Within r2SCAN+rVV10, ZB AlN containing 8.33% neodymium (cation basis) (no applied stress, one SQS realization with cell contents Al44Nd4N48) is found to have an Al effective coordination number of 4.0, a mean bond length of aluminum atoms of 1.903 angstrom, a Nd effective coordination number of 4.0, a mean bond length of neodymium atoms of 2.268 angstrom, a N effective coordination number of 3.8 and a mean bond length of nitrogen atoms of 1.907 angstrom.
Within transition-state theory on optB88-vdW//r2SCAN+rVV10, the reaction [C2H6N]* + MoO2Cl2 → Cl* + [C2H6N]MoO2Cl at a full inhibitor layer of (dimethylamino)trimethylsilane (bound by SiMe3(NMe2) → SiC3H9* + C2H6N*; 0.8 per nm²) on bare amorphous HfO2 (1.19 nm² cell, gas at 10 Pa) (remark: not checked against measurements; from a constrained structure, not a true saddle; in the adsorbed product the ligand only bridges to the surface; one patch of a glass that a learned potential made; with estimated vibrations) is found to have a log10(r_net / s⁻¹) per site at 250 °C, competing reactions neglected of 0.2, a log10(r_net / s⁻¹) per site at 400 °C, competing reactions neglected of 0.5 and a log10(r_net / s⁻¹) per site at 550 °C, competing reactions neglected of 0.4.
Within HSE06 on r2SCAN geometries, an O atom (bonded to 3 Ga; to 4 Ga without the defect; 2.44 Å from the defect) at an O vacancy (charge +2; the missing O was bonded to 3 Ga; nearest metals Ga at 2.1 Å, Ga at 2.1 Å, Ga at 2.3 Å, Ga at 2.7 Å and Ga at 3.1 Å) in amorphous Ga2O3 (remark: such values missed their lab check; a learned potential made the glass) is found to have an oxygen-17 quadrupolar coupling C_Q of 4.16 MHz.
Within r2SCAN meta-GGA, Co at the Ru(0001)/O-terminated α-quartz SiO2(0001) coincidence interface (substituting on the most compressed Ru site, one solute atom per 0.82 nm², matched at 13:4 surface cells, rotated by 13.9°, SiO2 strained by -0.9% and -0.9%) (remark: not checked against measurements; an idealized interface, with no sites tried inside the SiO2) is found to have a segregation energy relative to a substitutional site in bulk Ru (negative = favorable segregation) of -0.38 eV.
the reactant complex of the gas-phase reaction Ru(C2H5)Cp(CO)2 + cyclo[OSiH2OSiH2OSiH2OSiH2] → Ru(OSiH2OSiH2OSiH2OSiH2CH2CH3)Cp(CO)2 (singlet; second reactant: a molecular model of a siloxane ring of four Si; surface modeled: silica) was studied in ωB97M-V//ωB97X-D3(BJ) (remark: not checked against measurements), where its ΔH_298 with respect to the isolated reactants equals -26.1 kJ mol⁻¹.
the gas-phase dissociative ionization e⁻ + dmbd → CH3C(CH2)C(CH2)2 + H⁺ + 2 e⁻ (parent molecule: 2,3-dimethyl-1,3-butadiene) was studied in r2SCAN-D4//ωB97X-D3(BJ), where its thermochemical threshold at 0 K equals 17.20 eV.
Within TASK, a V_O + H + F complex near the a-Al2O3/a-InGaZnO4 interface (2.4 Å into the a-InGaZnO4 from interface 1) (remark: one site in one model; the glass itself may hold the carrier; the same calculation in HSE06 missed its lab check) is found to have a +2/0 CTL referenced to the VBM of amorphous InGaZnO4 of 2.40 eV.
Within HSE06 on r2SCAN geometries, an O atom (bonded to 1 In, 1 Ga and 1 Zn; 3.95 Å from the defect) at interstitial H (charge -1; as H on metal; nearest metals Zn at 1.6 Å, Ga at 1.8 Å, In at 3.0 Å, In at 3.2 Å and Zn at 3.3 Å) in amorphous In-Ga-Zn-O (In:Ga:Zn = 2:1:1) (remark: such values missed their lab check; a learned potential made the glass; usually not the lowest form at this charge; the sign means little, as η is near 1) is found to have an oxygen-17 quadrupolar coupling C_Q of -5.26 MHz.
Within harmonic transition-state theory on optB88-vdW//rev-vdW-DF2, *CH3NC(CH2)NCH3 → *CH3NC(CH2)NCH2 + *H on NiSi2(111) (Si-terminated) (remark: the same calculation in rev-vdW-DF2 missed its lab check on barriers; the barrier may be too low, as DFT didn't follow the whole path) is found to have a log₁₀ of the forward rate constant kf (s⁻¹) at 200 °C of 2.5, a log₁₀ of the forward rate constant kf (s⁻¹) at 300 °C of 4.4, a log₁₀ of the forward rate constant kf (s⁻¹) at 400 °C of 5.7 and a log10(k_rev/s⁻¹) at 300 °C, per site at unit coverages of 6.6.
Within r2SCAN ΔSCF on r2SCAN+rVV10 geometries, an N atom (bonded to H and 2 C, and to Ru of the surface) of intact adsorbed HNEt2 on bare RuAl(110) (coverage 1.00 per nm²) (remark: its lab check passed, but had no case like this) is found to have a N 1s binding energy (referenced to the Fermi level, calibrated to one measured line) of 400.05 eV.
Within PBE0-D3(BJ) on r2SCAN+rVV10 geometries, one N2 molecule in Si3N4 in non-crystalline form (site of lowest insertion energy in one supercell, nearest atom of the unperturbed glass 2.63 Å from its center, tightest contact N–N 2.55 Å) (remark: not checked against measurements; a learned potential made the glass; for the intact gas, which may also react with the glass) is found to have an E_sol (vs. free gas, < 0 if bound) of 0.96 eV.
F on O's site in amorphous In-Zn oxide (In:Zn = 2:1) (charge -1, as a fluoride ion, with two electrons trapped near it, with F bonded to In at 2.32 Å, In at 2.40 Å, In at 2.48 Å) was studied in r2SCAN meta-GGA (remark: a learned potential made the glass; in a larger cell the conduction band may take its electrons), where its highest defect-mode frequency in the harmonic, fixed-host approximation equals 238 1/cm and its atoms-in-molecules (AIM) charge on that fluorine atom equals -0.82 e.